CHF₃ adsorbate on clean α-quartz SiO₂(0001), siloxane-terminated (coverage 0.70 × 10¹⁴ cm⁻², molecular state) was studied in RPBE-D3//r²SCAN+rVV10 (remark: not checked against measurements), where its E_ads (negative for stable adsorption) equals -0.22 eV.
tricarbonyl(1,3-cyclohexadiene)ruthenium adsorbed on Si(100)-(2×1), with one Cl on each dimer atom (coverage 0.85 × 10¹⁴ cm⁻², molecular state) was studied in r²SCAN+rVV10 (remark: not checked against measurements), where its E_ads (negative for stable adsorption) equals -0.47 eV.